Calculated properties

RPBE run on trivalent Ge center back-bonded to two Ge atoms and one O atom near the Ge(001)/GeO2 interface, 0.9 Å into the Ge from interface 1, total charge 0, reaction: Ge-F + H2O → Ge-OH + HF (remark: one path at one site in one model; not checked against measurements) finished: forward activation energy = 0.73 eV, E_TS − E_FS = 0.72 eV, reaction energy ΔE_r (E_FS − E_IS) = 0.01 eV
DFT (r2SCAN) run on O vacancy in the near-interface region of SiO2 on polar-face Al0.25Ga0.75N, 5.9 Å into the amorphous SiO2 from interface 1, the metal face, (0001), of Al0.25Ga0.75N against SiO2, total charge 0, reaction: among the atoms of Si-Si + H2, a step that breaks H-H and forms Si-H and Si-H (remark: one path at one site in one model; a more direct path may be much lower; may include a change elsewhere in the stack; the reactants have a lower arrangement; not checked against measurements) finished: forward activation energy = 1.54 eV
HISS run on onefold-coordinated O atom bonded to a single Hf near the interface of amorphous HfO2 on monolayer WSe2, 1.2 Å into the amorphous HfO2 from interface 1, total charge 0, reaction: O-H → bare O + H on a nearby anion (remark: one path at one site in one model; not checked against measurements) finished: forward activation energy = 1.83 eV
hybrid DFT (HSE06) run on O vacancy near the amorphous La2O3/amorphous HfO2 interface, 0.5 Å into the amorphous La2O3 from interface 1, total charge +2, reaction: among the atoms of H in the O vacancy + H on a nearby anion, a step that breaks La-O, La-O, La-O, La-O, La-H, Hf-O, Hf-H and O-H and forms La-H, La-O, La-O, La-O, La-H, La-H, O-H, Hf-O and Hf-H (remark: one path at one site in one model; a more direct path may be much lower; may include a change elsewhere in the stack; the reactants have a lower arrangement; not checked against measurements) finished: forward activation energy = 1.02 eV
DFT (r2SCAN) run on V_O near the Al2SiO5/GaN(0001) interface, 2.4 Å into the amorphous Al2SiO5 from interface 1, the Ga face, (0001), of GaN against Al2SiO5, total charge +1, reaction: among the atoms of Si-H-Si, a step that breaks O-Al, O-Si, O-Al and Si-H and forms O-H, Al-O and Si-Si (remark: one path at one site in one model; a more direct path may be much lower; not checked against measurements) finished: forward activation energy = 2.78 eV
hybrid DFT (HSE06) run on SiO2 on Si0.5Ge0.5(001) strained to Si, Si dangling bond (backed by two Si and one Ge, a model of the Pb1 centre) near the interface, 1.0 Å into the Si0.5Ge0.5 from interface 1, total charge 0, reaction: Si• + H2O → Si-OH + H (remark: one path at one site in one model; the bonds that change differ from those named; the released atom ends up bonded, not free; an end point may not be fully relaxed; not checked against measurements) finished: forward activation energy = 1.80 eV
DFT (r2SCAN) run on a regular Si-O bond near the interface of nitrided SiO2 on Si(001), 0.9 Å into the amorphous SiO2 from interface 1, total charge 0, reaction: among the atoms of Si-O + HF, a step that breaks F-H and forms Si-F and O-H (remark: one path at one site in one model; a more direct path may be much lower; not checked against measurements) finished: forward activation energy = 1.64 eV, E_TS − E_FS = 0.62 eV
RPBE run on an O vacancy near the interface of amorphous Al2O3 on amorphous SiO2, 6.1 Å into the amorphous SiO2 from interface 1, total charge 0, reaction: among the atoms of Si-Si + HF, a step that breaks F-H and forms Si-H and Si-F (remark: one path at one site in one model; a more direct path may be much lower; may include a change elsewhere in the stack; the reactants have a lower arrangement; not checked against measurements) finished: forward activation energy = 0.02 eV
RPBE run on trivalent carbon defect bonded to three silicon atoms near the interface of SiO2 on the polar faces of 4H-SiC, 0.8 Å into the 4H-SiC from interface 2, the C face, (000-1), of 4H-SiC against SiO2, total charge 0, reaction: C-H + HF → C-F + H2 (remark: one path at one site in one model; an end point may not be fully relaxed; not checked against measurements) finished: forward activation energy = 5.14 eV, E_TS − E_FS = 2.99 eV, reaction energy ΔE_r (E_FS − E_IS) = 2.15 eV
r2SCAN+rVV10 run on a regular Si-Si bond near the interface of SiO2 on Si0.75Ge0.25(001) strained to Si, 1.5 Å into the Si0.75Ge0.25 from interface 1, total charge 0, reaction: Si-Si + H2O → Si-OH + H-Si (remark: one path at one site in one model; a route with other bond changes is lower; HSE06 and r2SCAN have different tops; not checked against measurements) finished: forward activation energy = 3.25 eV, E_TS − E_FS = 3.29 eV
hybrid DFT (HSE06) run on a regular Al-O bond near the interface of Al2O3 on In-terminated InAs(001), 2.4 Å into the amorphous Al2O3 from interface 1, the upper cation-terminated (001) face of InAs against Al2O3, total charge 0, reaction: among the atoms of Al-O + H2, a step that breaks O-Al, O-Al, Al-O, Al-O, Al-O, Al-O and H-H and forms In-H, Al-O, Al-O, O-Al and O-H (remark: one path at one site in one model; a more direct path may be much lower; an end point may not be fully relaxed; HSE06 and r2SCAN have different tops; not checked against measurements) finished: forward activation energy = 0.44 eV, E_TS − E_FS = 0.38 eV
HSE06+D3(BJ) run on intact Hf–O bond near the interface of non-crystalline HfO2 on a monolayer of WS2, 2.2 Å into the amorphous HfO2 from interface 1, total charge 0, reaction: Hf-O + HF → Hf-F + H-O (remark: one path at one site in one model; the start was held apart, and is no minimum; a doubtful saddle; no saddle lies above both ends; not checked against measurements) finished: forward activation energy = 0.00 eV
RPBE run on N DB with two Si back bonds and one Ga back bond near the Si3N4/Al0.25Ga0.75N interfaces on the polar faces, 1.5 Å into the amorphous Si3N4 from interface 1, the metal face, (0001), of Al0.25Ga0.75N against Si3N4, total charge 0, reaction: N-H → bare N + H on a nearby anion (remark: one path at one site in one model; not checked against measurements) finished: forward activation energy = 0.30 eV, E_TS − E_FS = 0.18 eV, reaction energy ΔE_r (E_FS − E_IS) = 0.12 eV
r2SCAN+rVV10 run on Ga dangling bond back-bonded to three N atoms near the interface of SiO2 on the polar faces of GaN, 0.7 Å into the GaN from interface 1, the Ga face, (0001), of GaN against SiO2, total charge 0, reaction: Ga-Cl + H2O → Ga-OH + HCl (remark: one path at one site in one model; not checked against measurements) finished: forward activation energy = 2.03 eV, E_TS − E_FS = 0.40 eV, reaction energy ΔE_r (E_FS − E_IS) = 1.62 eV
hybrid DFT (HSE06) run on normal Si-Si bond near the interface between Si(001) and Si4O5N2, 1.0 Å into the Si from interface 1, total charge 0, reaction: Si-Si + H2S → Si-SH + H-Si (remark: one path at one site in one model; not checked against measurements) finished: forward activation energy = 1.79 eV, E_TS − E_FS = 1.09 eV, reaction energy ΔE_r (E_FS − E_IS) = 0.71 eV
RPBE run on a Si dangling bond (backed by two Si and one O) near the interface of HfO2 on Si(001), 0.6 Å into the Si from interface 2, the lower (001) face of Si against HfO2, total charge 0, reaction: among the atoms of Si-F + H2O, a step that breaks Si-F, Hf-O, O-Hf, Hf-O and O-H and forms Si-O, O-Hf, O-H, Hf-F and Hf-O (remark: one path at one site in one model; a more direct path may be much lower; an end point may not be fully relaxed; not checked against measurements) finished: forward activation energy = 1.84 eV
HISS run on As_2O≡Ga• defect near the interface of Al2O3 on cation-ended In0.5Ga0.5As(001), 0.5 Å into the In0.5Ga0.5As from interface 2, the lower cation-terminated (001) face of In0.5Ga0.5As against Al2O3, total charge -1, reaction: Ga-H + H in a bond of the channel → bare Ga + H2 (remark: one path at one site in one model; the bonds that change differ from those named; not checked against measurements) finished: forward activation energy = 1.12 eV, E_TS − E_FS = 0.73 eV, reaction energy ΔE_r (E_FS − E_IS) = 0.39 eV
r2SCAN+rVV10 run on near-interface Si dangling bond with three Si back-bonds at HfSiO4/Si(001), 0.6 Å into the Si from interface 1, the upper (001) face of Si against HfSiO4, total charge 0, reaction: Si-H + H2O → Si-OH + H2 (remark: one path at one site in one model; not checked against measurements) finished: forward activation energy = 2.03 eV, E_TS − E_FS = 1.39 eV, reaction energy ΔE_r (E_FS − E_IS) = 0.64 eV
HISS run on Si DB (back bonds: 2 Ge, 1 Si) near the HfO2/SiO2/Si0.75Ge0.25(001) interface (Si0.75Ge0.25 pseudomorphic to Si), 0.6 Å into the Si0.75Ge0.25 from interface 4, the lower (001) face of Si0.75Ge0.25 against SiO2, total charge 0, reaction: Si-H + H2O → Si-OH + H2 (remark: one path at one site in one model; not checked against measurements) finished: forward activation energy = 1.82 eV, E_TS − E_FS = 1.94 eV, reaction energy ΔE_r (E_FS − E_IS) = -0.12 eV